DFT results

Formula & Symmetry & Theory & Electron effective mass [m_0] \\
\hline
ordered Rb0.5Li0.5HgF4 & P-1, #2 & r2SCAN meta-GGA & 20.00 \\
SbNS2Cl6 & Immm, #71 & r2SCAN+rVV10 & 0.62 \\
LiClO4·H2O & C2/c, #15 & r2SCAN meta-GGA & 0.67 \\
BaCa2O3 & P-3m1, #164 & r2SCAN meta-GGA & 0.61 \\